First-principles data

According to harmonic transition-state theory on r2SCAN+rVV10//rev-vdW-DF2, the H-transfer step from adsorbed CH4 to the Mo(110) surface, CH4* → CH3* + H* (remark: the same calculation in rev-vdW-DF2 missed its lab check on barriers) has a log10 of the forward rate constant in s⁻¹ (200 °C) of 4.5, a log10 of the forward rate constant in s⁻¹ (300 °C) of 5.4, a log10 of the forward rate constant in s⁻¹ (400 °C) of 6.0, a log10 of the backward rate constant in s⁻¹ (300 °C, per site at unit coverages) of -0.6 and a log10 of the reaction probability per collision from the gas (300 °C) of -5.5.

According to harmonic transition-state theory on rev-vdW-DF2, the reaction Ir(EtCp)(cod)* → Ir(cyclo[C(CHCH3)CHCHCHCH])(cod)* + H* on Ir(111) (cod: 1,5-cyclooctadiene) (remark: this method missed its lab check on barriers) has a log10 of the forward rate constant in s⁻¹ (200 °C) of 8.8, a log10 of the forward rate constant in s⁻¹ (300 °C) of 9.5, a log10 of the forward rate constant in s⁻¹ (400 °C) of 9.9, a log10 of the backward rate constant in s⁻¹ (300 °C, per site at unit coverages) of -15.6 and a log10 of the reaction probability per collision from the gas (300 °C) of 0.0.

At the harmonic transition-state theory on RPBE//rev-vdW-DF2 level, the reaction CNH* → NH* + C* on Ni/Si-terminated NiSi(010) (axes b < a < c) shows a log10 of the forward rate constant in s⁻¹ (200 °C) of 0.8, a log10 of the forward rate constant in s⁻¹ (300 °C) of 3.0, a log10 of the forward rate constant in s⁻¹ (400 °C) of 4.5 and a log10 of the backward rate constant in s⁻¹ (300 °C, per site at unit coverages) of -2.8.

According to harmonic transition-state theory on rev-vdW-DF2, the elementary step SiCl2OH* → SiClOH* + Cl* on Si-terminated MoSi2(10-11) (hexagonal phase) (remark: this method missed its lab check on barriers) has a log10 of the forward rate constant in s⁻¹ (200 °C) of 8.7, a log10 of the forward rate constant in s⁻¹ (300 °C) of 9.5, a log10 of the forward rate constant in s⁻¹ (400 °C) of 10.0 and a log10 of the backward rate constant in s⁻¹ (300 °C, per site at unit coverages) of 6.4.

At the harmonic transition-state theory on r2SCAN+rVV10//rev-vdW-DF2 level, the reaction SiHOC(CH3)(CHC(CH3)(O))* → acac* + SiH* on Ru(10-15) (acac: acetylacetonate) (remark: the same calculation in rev-vdW-DF2 missed its lab check on barriers; a bond is so stretched that an adsorbate may be little more than its pieces; the saddle has no imaginary mode on a rigid slab; a lower path, on which other bonds change too, may exist; the barrier may be far too high, as the path may not begin at the reactant's lowest pose; the saddle is mainly another motion than the bond's breaking) shows a log10 of the forward rate constant in s⁻¹ (200 °C) of -2.0, a log10 of the forward rate constant in s⁻¹ (300 °C) of 0.7 and a log10 of the forward rate constant in s⁻¹ (400 °C) of 2.5.

At the harmonic transition-state theory on optB88-vdW//rev-vdW-DF2 level, the reaction AlI2* + CuI* → AlI3* + Cu* on Al-terminated θ-CuAl2(001) (remark: the same calculation in rev-vdW-DF2 missed its lab check on barriers; the saddle is only one stage's, and another may be higher; DFT didn't follow the whole path) shows a log10 of the forward rate constant in s⁻¹ (200 °C, per site at unit coverages) of 6.7, a log10 of the forward rate constant in s⁻¹ (300 °C, per site at unit coverages) of 7.7 and a log10 of the forward rate constant in s⁻¹ (400 °C, per site at unit coverages) of 8.3.

At the harmonic transition-state theory on r2SCAN+rVV10//rev-vdW-DF2 level, the H-transfer step from adsorbed CH2 to the Rh(211) surface, CH2* → CH* + H* (remark: the same calculation in rev-vdW-DF2 missed its lab check on barriers; the slab's lower magnetic state isn't used) shows a log10 of the forward rate constant in s⁻¹ (200 °C) of 11.8, a log10 of the forward rate constant in s⁻¹ (300 °C) of 12.0, a log10 of the forward rate constant in s⁻¹ (400 °C) of 12.1 and a log10 of the backward rate constant in s⁻¹ (300 °C, per site at unit coverages) of 5.2.

According to harmonic transition-state theory on r2SCAN+rVV10//rev-vdW-DF2, CH3CH(CH3)NC(CH3)NC(CH)CH3* → CH3CH(CH3)NC(CH3)N* + CH3CCH* on Co/Si-terminated CoSi(100) (remark: the same calculation in rev-vdW-DF2 missed its lab check on barriers; the slab's lower magnetic state isn't used) has a log10 of the forward rate constant in s⁻¹ (200 °C) of 8.4, a log10 of the forward rate constant in s⁻¹ (300 °C) of 9.3, a log10 of the forward rate constant in s⁻¹ (400 °C) of 10.0 and a log10 of the backward rate constant in s⁻¹ (300 °C, per site at unit coverages) of 7.1.

At the harmonic transition-state theory on optB88-vdW//rev-vdW-DF2 level, Sc(C2H5)I2* + H* → ScI2* + C2H6* on Al3Sc(111) (Al/Sc termination) (remark: the same calculation in rev-vdW-DF2 missed its lab check on barriers; the saddle is only one stage's, and another may be higher; DFT didn't follow the whole path) shows a log10 of the forward rate constant in s⁻¹ (200 °C, per site at unit coverages) of 4.7, a log10 of the forward rate constant in s⁻¹ (300 °C, per site at unit coverages) of 6.2, a log10 of the forward rate constant in s⁻¹ (400 °C, per site at unit coverages) of 7.3 and a log10 of the backward rate constant in s⁻¹ (300 °C, per site at unit coverages) of 7.2.

At the harmonic transition-state theory on optB88-vdW//rev-vdW-DF2 level, the reaction MoO2(NH)Cl* → MoO2(NH)* + Cl* on Mo/N-terminated β-Mo2N(001) (remark: the same calculation in rev-vdW-DF2 missed its lab check on barriers; the program warned about an electronic state) shows a log10 of the forward rate constant in s⁻¹ (200 °C) of 10.9, a log10 of the forward rate constant in s⁻¹ (300 °C) of 11.3, a log10 of the forward rate constant in s⁻¹ (400 °C) of 11.6 and a log10 of the backward rate constant in s⁻¹ (300 °C, per site at unit coverages) of 11.5.

According to harmonic transition-state theory on RPBE//rev-vdW-DF2, the dissociation of adsorbed HF into adsorbed F and H on the Ru/Si-terminated (110) surface of CsCl-type RuSi has a log10 of the forward rate constant in s⁻¹ (200 °C) of 4.2, a log10 of the forward rate constant in s⁻¹ (300 °C) of 5.4, a log10 of the forward rate constant in s⁻¹ (400 °C) of 6.2, a log10 of the backward rate constant in s⁻¹ (300 °C, per site at unit coverages) of 0.6 and a log10 of the reaction probability per collision from the gas (300 °C) of -7.7.

According to harmonic transition-state theory on optB88-vdW//rev-vdW-DF2, splitting of chemisorbed MoCl3 into adsorbed MoCl2 and a chlorine adatom on Si-terminated Mo3Si(110) (remark: the same calculation in rev-vdW-DF2 missed its lab check on barriers; no saddle was found on the path) has a log10 of the forward rate constant in s⁻¹ (200 °C) of 11.2, a log10 of the forward rate constant in s⁻¹ (300 °C) of 11.7, a log10 of the forward rate constant in s⁻¹ (400 °C) of 12.0 and a log10 of the backward rate constant in s⁻¹ (300 °C, per site at unit coverages) of 11.6.

At the harmonic transition-state theory on optB88-vdW//rev-vdW-DF2 level, the reaction CH3OH(a) → CH3O(a) + H(a) on IrSi(011), Si termination, b < a < c axis convention (remark: the same calculation in rev-vdW-DF2 missed its lab check on barriers) shows a log10 of the forward rate constant in s⁻¹ (200 °C) of 11.6, a log10 of the forward rate constant in s⁻¹ (300 °C) of 11.8, a log10 of the forward rate constant in s⁻¹ (400 °C) of 11.9, a log10 of the backward rate constant in s⁻¹ (300 °C, per site at unit coverages) of 3.7 and a log10 of the reaction probability per collision from the gas (300 °C) of 0.0.

According to harmonic transition-state theory on rev-vdW-DF2, the reaction CH2OH* → CH2* + OH* on Co(0001) (remark: this method missed its lab check on barriers) has a log10 of the forward rate constant in s⁻¹ (200 °C) of 8.3, a log10 of the forward rate constant in s⁻¹ (300 °C) of 9.2, a log10 of the forward rate constant in s⁻¹ (400 °C) of 9.8 and a log10 of the backward rate constant in s⁻¹ (300 °C, per site at unit coverages) of 0.5.

At the harmonic transition-state theory on optB88-vdW//rev-vdW-DF2 level, Ta(HBr)(NH2)Br3* → Ta(NH2)Br3* + HBr* on the N-terminated ε-TaN(10-11) surface (remark: the same calculation in rev-vdW-DF2 missed its lab check on barriers; no saddle was found on the path) shows a log10 of the forward rate constant in s⁻¹ (200 °C) of 13.0, a log10 of the forward rate constant in s⁻¹ (300 °C) of 13.1, a log10 of the forward rate constant in s⁻¹ (400 °C) of 13.1 and a log10 of the backward rate constant in s⁻¹ (300 °C, per site at unit coverages) of 4.6.

At the harmonic transition-state theory on RPBE//rev-vdW-DF2 level, the decomposition of chemisorbed or physisorbed Al(CH3)3Cl to surface-bound Al(CH3)3 and Cl on Al/Co-terminated CoAl(110) (remark: the barrier may be too low, as DFT didn't follow the whole path) shows a log10 of the forward rate constant in s⁻¹ (200 °C) of 11.6, a log10 of the forward rate constant in s⁻¹ (300 °C) of 11.8, a log10 of the forward rate constant in s⁻¹ (400 °C) of 12.0 and a log10 of the backward rate constant in s⁻¹ (300 °C, per site at unit coverages) of 10.9.

At the harmonic transition-state theory on r2SCAN+rVV10//rev-vdW-DF2 level, SiCl3OCH(CH3)2* → SiCl2OCH(CH3)2* + Cl* on C49 TiSi2(021) (Si-terminated, a < c < b setting) (remark: the same calculation in rev-vdW-DF2 missed its lab check on barriers; the saddle is mainly another motion than the bond's breaking) shows a log10 of the forward rate constant in s⁻¹ (200 °C) of 4.4, a log10 of the forward rate constant in s⁻¹ (300 °C) of 5.7, a log10 of the forward rate constant in s⁻¹ (400 °C) of 6.7, a log10 of the backward rate constant in s⁻¹ (300 °C, per site at unit coverages) of -4.1 and a log10 of the reaction probability per collision from the gas (300 °C) of -6.9.

At the harmonic transition-state theory on RPBE//rev-vdW-DF2 level, the surface reaction SiH3OC(CH3)(CHC(CH3)(O))_ads → acac_ads + SiH3_ads on Ni(111) (acac: acetylacetonate) (remark: a lower, chelated state may have been missed; the path may rise further; it probably has a faster way to split; only an estimate, as no saddle converged; the reactant is unbound in this method, so this means little) shows a log10 of the forward rate constant in s⁻¹ (200 °C) of 5.9, a log10 of the forward rate constant in s⁻¹ (300 °C) of 6.9 and a log10 of the forward rate constant in s⁻¹ (400 °C) of 7.6.

At the harmonic transition-state theory on rev-vdW-DF2 level, the formation of Al(CH3CH(CH2)CH3)2F* and TaF4* from Al(CH3CH(CH2)CH3)2* and TaF5* on the Al termination of Al3Ta(110) (remark: this method missed its lab check on barriers) shows a log10 of the forward rate constant in s⁻¹ (200 °C, per site at unit coverages) of 12.3, a log10 of the forward rate constant in s⁻¹ (300 °C, per site at unit coverages) of 12.4, a log10 of the forward rate constant in s⁻¹ (400 °C, per site at unit coverages) of 12.4 and a log10 of the backward rate constant in s⁻¹ (300 °C, per site at unit coverages) of 5.5.

According to harmonic transition-state theory on RPBE//rev-vdW-DF2, the decomposition of chemisorbed or physisorbed CH3NCH to surface-bound CH2NCH and H on Hf/N-terminated HfN(100) (remark: the program warned about an electronic state) has a log10 of the forward rate constant in s⁻¹ (200 °C) of -0.5, a log10 of the forward rate constant in s⁻¹ (300 °C) of 1.8, a log10 of the forward rate constant in s⁻¹ (400 °C) of 3.4 and a log10 of the backward rate constant in s⁻¹ (300 °C, per site at unit coverages) of 6.5.

At the harmonic transition-state theory on optB88-vdW//rev-vdW-DF2 level, SiN(CH3)2* + H* → HN(CH3)2* + Si* on the Si-terminated PtSi(011) surface (b < a < c) (remark: the same calculation in rev-vdW-DF2 missed its lab check on barriers; the saddle is only one stage's, and another may be higher; DFT didn't follow the whole path) shows a log10 of the forward rate constant in s⁻¹ (200 °C, per site at unit coverages) of -3.3, a log10 of the forward rate constant in s⁻¹ (300 °C, per site at unit coverages) of -0.2, a log10 of the forward rate constant in s⁻¹ (400 °C, per site at unit coverages) of 2.0 and a log10 of the backward rate constant in s⁻¹ (300 °C, per site at unit coverages) of 3.7.

At the harmonic transition-state theory on rev-vdW-DF2 level, the reaction Si(CH3)(N(C(CH3)(NCH3))(CH3))* → Me-amd* + SiCH3* on Cu(111) (Me-amd: N,N'-dimethylacetamidinate) (remark: this method missed its lab check on barriers) shows a log10 of the forward rate constant in s⁻¹ (200 °C) of 7.6, a log10 of the forward rate constant in s⁻¹ (300 °C) of 8.4, a log10 of the forward rate constant in s⁻¹ (400 °C) of 9.0 and a log10 of the backward rate constant in s⁻¹ (300 °C, per site at unit coverages) of 9.9.

At the harmonic transition-state theory on r2SCAN+rVV10//rev-vdW-DF2 level, the reaction Ni(tmeda)Cl2* → Ni(tmeda)Cl* + Cl* on Al/Ni-terminated NiAl(110) (tmeda: tetramethylethylenediamine) (remark: the same calculation in rev-vdW-DF2 missed its lab check on barriers; may be bound too weakly, as this method favours another spin; further bonds break past the saddle) shows a log10 of the forward rate constant in s⁻¹ (200 °C) of 10.1, a log10 of the forward rate constant in s⁻¹ (300 °C) of 10.6, a log10 of the forward rate constant in s⁻¹ (400 °C) of 10.9, a log10 of the backward rate constant in s⁻¹ (300 °C, per site at unit coverages) of 5.0 and a log10 of the reaction probability per collision from the gas (300 °C) of 0.0.

At the harmonic transition-state theory on rev-vdW-DF2 level, the HI* + O* → OH* + I* step on the Al-terminated (110) facet of Al3Ti (remark: this method missed its lab check on barriers) shows a log10 of the forward rate constant in s⁻¹ (200 °C, per site at unit coverages) of 12.8, a log10 of the forward rate constant in s⁻¹ (300 °C, per site at unit coverages) of 12.8, a log10 of the forward rate constant in s⁻¹ (400 °C, per site at unit coverages) of 12.8 and a log10 of the backward rate constant in s⁻¹ (300 °C, per site at unit coverages) of 8.1.

According to harmonic transition-state theory on optB88-vdW//rev-vdW-DF2, the reaction SiF* + H* → HF* + Si* on W(110) (remark: the same calculation in rev-vdW-DF2 missed its lab check on barriers; a lower path, on which other bonds change too, may exist) has a log10 of the forward rate constant in s⁻¹ (200 °C, per site at unit coverages) of -13.7, a log10 of the forward rate constant in s⁻¹ (300 °C, per site at unit coverages) of -8.9, a log10 of the forward rate constant in s⁻¹ (400 °C, per site at unit coverages) of -5.6 and a log10 of the backward rate constant in s⁻¹ (300 °C, per site at unit coverages) of 7.2.

At the harmonic transition-state theory on r2SCAN+rVV10//rev-vdW-DF2 level, scission of CH3CH2CH3* into CH3CHCH3* and H* on γ-TiAl(110) terminated by Al (remark: the same calculation in rev-vdW-DF2 missed its lab check on barriers; the slab's lower magnetic state isn't used) shows a log10 of the forward rate constant in s⁻¹ (200 °C) of -2.5, a log10 of the forward rate constant in s⁻¹ (300 °C) of 0.0, a log10 of the forward rate constant in s⁻¹ (400 °C) of 1.7, a log10 of the backward rate constant in s⁻¹ (300 °C, per site at unit coverages) of 2.0 and a log10 of the reaction probability per collision from the gas (300 °C) of -13.1.

According to harmonic transition-state theory on r2SCAN+rVV10//rev-vdW-DF2, Ti(NH)F2* → TiF2* + NH* on N/Ti-terminated TiN(100) (remark: the same calculation in rev-vdW-DF2 missed its lab check on barriers; the barrier may be too low, as DFT didn't follow the whole path) has a log10 of the forward rate constant in s⁻¹ (200 °C) of -13.9, a log10 of the forward rate constant in s⁻¹ (300 °C) of -9.4, a log10 of the forward rate constant in s⁻¹ (400 °C) of -6.2 and a log10 of the backward rate constant in s⁻¹ (300 °C, per site at unit coverages) of 5.5.